Computed values

* elemental silicon (Si) [Fd-3m], ordered substitutional alloy with Al occupying 1/16 of the Si sites, neutral Si15Al cell of symmetry F-43m, in shear on (111) along [11-2], other stresses relaxed: r2SCAN meta-GGA distance between the Si-Al neighbours that the load stretches most (at 17.5% shear strain) 2.455 Å, distance between the Si-Al neighbours that the load stretches most (at 21% shear strain) 2.468 Å, distance between the Si-Al neighbours that the load stretches most (at 24.5% shear strain) 2.484 Å, distance between the Si-Al neighbours that the load stretches most (at 28% shear strain) 2.495 Å, distance between the Si-Al neighbours that the load stretches most (at 31.5% shear strain) 2.507 Å, distance between the Si-Al neighbours that the load stretches most (at 35% shear strain) 2.516 Å